{"formula": "PtAl2", "sg": "Fm-3m", "case": "CaF2-type, uniaxial tensile stress along [100] superimposed on a fixed hydrostatic pressure of 4 GPa, other stresses relaxed, stress and strain measured from the pressurized state", "xc": "r²SCAN", "remark": "past the first instability in r2SCAN", "true tensile stress (at 25% tensile strain) [GPa]": 22.3, "true tensile stress (at 27.5% tensile strain) [GPa]": 24.9, "true tensile stress (at 30% tensile strain) [GPa]": 27.5, "true tensile stress (at 32.5% tensile strain) [GPa]": 30.4, "true tensile stress (at 35% tensile strain) [GPa]": 33.0, "true tensile stress (at 37.5% tensile strain) [GPa]": 35.3}
{"formula": "V2AlC", "sg": "P6_3/mmc", "case": "MAX phase, tensile loading along [2-1-10] under uniaxial-stress conditions", "xc": "r²SCAN", "remark": "run without spin, though a magnetic state lies lower at the highest stress", "true tensile stress (at 1% tensile strain) [GPa]": 3.03, "true tensile stress (at 2.5% tensile strain) [GPa]": 7.27, "true tensile stress (at 5% tensile strain) [GPa]": 13.6, "true tensile stress (at 7.5% tensile strain) [GPa]": 18.9, "true tensile stress (at 10% tensile strain) [GPa]": 23.4, "true tensile stress (at 12.5% tensile strain) [GPa]": 27.0}
{"formula": "InP", "sg": "F-43m", "case": "ordered alloy with Sn on 1 of 8 In sites, neutral In7SnP8 cell of symmetry F-43m, in tension along [111], other stresses relaxed", "xc": "GGA-PBEsol", "true tensile stress (at 1% tensile strain) [GPa]": 0.62, "true tensile stress (at 2.5% tensile strain) [GPa]": 1.78, "true tensile stress (at 5% tensile strain) [GPa]": 3.87, "true tensile stress (at 7.5% tensile strain) [GPa]": 5.95, "true tensile stress (at 10% tensile strain) [GPa]": 7.90, "true tensile stress (at 12.5% tensile strain) [GPa]": 9.55}
{"formula": "Ag", "sg": "Fm-3m", "case": "tensile loading in the [100] direction, uniaxial stress state", "xc": "r²SCAN", "remark": "past the first instability in r2SCAN", "true tensile stress (at 27.5% tensile strain) [GPa]": 13.1, "true tensile stress (at 30% tensile strain) [GPa]": 13.6, "true tensile stress (at 32.5% tensile strain) [GPa]": 13.8, "true tensile stress (at 35% tensile strain) [GPa]": 13.9, "true tensile stress (at 37.5% tensile strain) [GPa]": 13.9, "true tensile stress (at 40% tensile strain) [GPa]": 13.7}
{"formula": "Ni3Si", "sg": "Pm-3m", "case": "L12 structure, in tension along [111], other stresses relaxed", "xc": "GGA-PBEsol", "true tensile stress (at 1% tensile strain) [GPa]": 3.54, "true tensile stress (at 2.5% tensile strain) [GPa]": 8.48, "true tensile stress (at 5% tensile strain) [GPa]": 15.6, "true tensile stress (at 7.5% tensile strain) [GPa]": 21.6}
{"formula": "Cu", "sg": "Fm-3m", "case": "ordered alloy with Cd substituting for 1 of 16 Cu atoms, charge-neutral Cu15Cd supercell (Im-3m) under uniaxial tensile stress along [110]", "xc": "RPBE", "true tensile stress (at 7.5% tensile strain) [GPa]": 3.63, "true tensile stress (at 8.1% tensile strain) [GPa]": 3.52, "true tensile stress (at 8.8% tensile strain) [GPa]": 3.47, "true tensile stress (at 10% tensile strain) [GPa]": 3.11}
{"formula": "InAs", "sg": "F-43m", "case": "under a constant hydrostatic pressure of 4 GPa, in tension along [100], other stresses relaxed, stress and strain counted from the hydrostatic state", "xc": "r²SCAN", "remark": "past the first instability in r2SCAN", "true tensile stress (at 22.5% tensile strain) [GPa]": 14.9, "true tensile stress (at 25% tensile strain) [GPa]": 16.1, "true tensile stress (at 27.5% tensile strain) [GPa]": 16.8, "true tensile stress (at 30% tensile strain) [GPa]": 17.2, "true tensile stress (at 32.5% tensile strain) [GPa]": 17.0, "true tensile stress (at 35% tensile strain) [GPa]": 15.8}
{"formula": "Mo3Al", "sg": "Pm-3n", "case": "Cr3Si-type crystal, [111] tensile test, cell otherwise free to relax", "xc": "RPBE", "true tensile stress (at 15% tensile strain) [GPa]": 27.1, "true tensile stress (at 17.5% tensile strain) [GPa]": 29.0, "true tensile stress (at 20% tensile strain) [GPa]": 30.1, "true tensile stress (at 21.3% tensile strain) [GPa]": 30.2, "true tensile stress (at 22.5% tensile strain) [GPa]": 30.1, "true tensile stress (at 23.8% tensile strain) [GPa]": 29.6}
{"formula": "ZnO", "sg": "P6_3mc", "case": "wurtzite, [2-1-10] tension at a fixed hydrostatic pressure of 8 GPa, other stress components relaxed, stress and strain relative to the hydrostatic state", "xc": "GGA-PBEsol", "true tensile stress (at 17.5% tensile strain) [GPa]": -9.94}
{"formula": "Co", "sg": "P6_3/mmc", "case": "tensile loading in the [10-11] direction, uniaxial stress state", "xc": "GGA-PBEsol", "true tensile stress (at 1% tensile strain) [GPa]": 2.90, "true tensile stress (at 2.5% tensile strain) [GPa]": 7.12, "true tensile stress (at 5% tensile strain) [GPa]": 13.5, "true tensile stress (at 6.2% tensile strain) [GPa]": 16.2, "true tensile stress (at 7.5% tensile strain) [GPa]": 17.7, "true tensile stress (at 8.1% tensile strain) [GPa]": 17.6}
{"formula": "Mo", "sg": "Im-3m", "case": "ordered alloy with Mg on 1 of 16 Mo sites, neutral Mo15Mg cell of symmetry Pm-3m, in tension along [100], other stresses relaxed", "xc": "RPBE", "true tensile stress (at 15% tensile strain) [GPa]": 22.6}
{"formula": "Ru", "sg": "P6_3/mmc", "case": "ordered alloy with Zr substituting for 1 of 16 Ru atoms, Ru15Zr (P-6m2), uncharged cell, stretched in the [0001] direction with all other strains free to relax", "xc": "GGA-PBEsol", "true tensile stress (at 1% tensile strain) [GPa]": 5.03, "true tensile stress (at 2.5% tensile strain) [GPa]": 12.0, "true tensile stress (at 5% tensile strain) [GPa]": 22.1, "true tensile stress (at 7.5% tensile strain) [GPa]": 30.2, "true tensile stress (at 10% tensile strain) [GPa]": 34.9, "true tensile stress (at 12.5% tensile strain) [GPa]": 35.7}
{"formula": "TiN", "sg": "Fm-3m", "case": "ordered alloy with Nb substituting for 1 of 8 Ti atoms, neutral Ti7NbN8 cell of symmetry Fm-3m, in tension along [100], other stresses relaxed", "xc": "RPBE", "true tensile stress (at 1% tensile strain) [GPa]": 4.67, "true tensile stress (at 2.5% tensile strain) [GPa]": 10.9, "true tensile stress (at 5% tensile strain) [GPa]": 18.9, "true tensile stress (at 7.5% tensile strain) [GPa]": 24.4, "true tensile stress (at 10% tensile strain) [GPa]": 27.4, "true tensile stress (at 12.5% tensile strain) [GPa]": 28.3}
{"formula": "Mo3Si", "sg": "Pm-3n", "case": "Cr3Si-type crystal, [111] tensile test, cell otherwise free to relax", "xc": "GGA-PBEsol", "true tensile stress (at 1% tensile strain) [GPa]": 2.99, "true tensile stress (at 2.5% tensile strain) [GPa]": 7.22, "true tensile stress (at 5% tensile strain) [GPa]": 13.7, "true tensile stress (at 7.5% tensile strain) [GPa]": 19.3, "true tensile stress (at 10% tensile strain) [GPa]": 23.9, "true tensile stress (at 12.5% tensile strain) [GPa]": 27.5}
{"formula": "MgAl2O4", "sg": "Fd-3m", "case": "spinel, [110] tension, all other stress components relaxed", "xc": "RPBE", "true tensile stress (at 1% tensile strain) [GPa]": 2.45, "true tensile stress (at 2.5% tensile strain) [GPa]": 5.88, "true tensile stress (at 5% tensile strain) [GPa]": 10.9, "true tensile stress (at 7.5% tensile strain) [GPa]": 15.2, "true tensile stress (at 10% tensile strain) [GPa]": 18.5, "true tensile stress (at 12.5% tensile strain) [GPa]": 20.6}
{"formula": "ZrB2", "sg": "P6/mmm", "case": "AlB2-type crystal, [0001] tensile test, cell otherwise free to relax", "xc": "GGA-PBEsol", "true tensile stress (at 1% tensile strain) [GPa]": 3.94, "true tensile stress (at 2.5% tensile strain) [GPa]": 9.60, "true tensile stress (at 5% tensile strain) [GPa]": 18.3, "true tensile stress (at 7.5% tensile strain) [GPa]": 26.0, "true tensile stress (at 10% tensile strain) [GPa]": 32.7, "true tensile stress (at 12.5% tensile strain) [GPa]": 38.3}